Simulation summary

crystal	space group	case	functional	remark	result
orthorhombic lanthanum platinum tin silicide (La2Pt4SnSi3)	C222, no. 21	germanium replacing silicon (Ge_Si) (5-fold site), 1 out of 9	r²SCAN	-	density of states within about 0.4 eV of the Fermi energy 0.464 states/eV per atom
cubic TaWCr2 intermetallic	Fm-3m, no. 225	neutral tantalum vacancy defect (Vac_Ta), 32-atom supercell	r²SCAN+rVV10	-	density of states within about 0.4 eV of the Fermi energy 0.767 states/eV per atom
orthorhombic GeS2 (germanium disulfide)	Fdd2, no. 43	(010) face, slab thickness = 9.4 Å	r²SCAN	-	VBM depth below vacuum 6.50 eV
hexagonal Bi3Se3O	P63/m, no. 176	neutral bismuth antisite on the selenium site (Bi_Se), 28-atom supercell	HSE	doubtful	density of states within about 0.4 eV of the Fermi energy 0.241 states/eV per atom